DFT results

Crystal  System  Theory  Remark  Binding energy offset of the aluminum 2p3/2 photoemission peak from the substrate's own peak [eV]  Initial-state contribution to the Al 2p3/2 core-level shift relative to the substrate peak [eV]  Final-state component of the Al 2p3/2 CLS (referenced to the substrate line) [eV]
hydroxylated α-Al2O3(0001) surface with 15.3 bridging OH groups per nm²  Al atom (in C2H6AlO3; bonded to O and C, and to 3 O of the surface) of the adsorbed product of the step O-AlMe2* + O3 → O-AlMe(OOOMe)* (earlier: AlMe3 monomer binds at O-H and loses Me as CH4), at a coverage of 0.73/nm²  r2SCAN ΔSCF on r2SCAN+rVV10 geometries  its lab check passed, but had no case like this; the product may have lower forms  -0.08  -0.34  0.26